1. SrLi2Ni (Cmcm): DFT-HSE06 calculated bandgap energy 0.00 eV
2. BaP2O4H4 (Ccce), +1% uniaxial strain along [001]: DD-r2SCANH calculated bandgap energy 8.30 eV